First-principles data

HSE06@PBE gives a thin (110)-oriented layer of cesium hexabromoplatinate(IV) (slab thickness of about 8 Å, indexed in the ordered cell, Br atoms nearest the surface replaced with F) an electron affinity χ of 3.90 eV.

PBE+D3(BJ) predicts that a sheet of BiSbI6 (R3) (2 layers) has an electron affinity χ of 3.92 eV.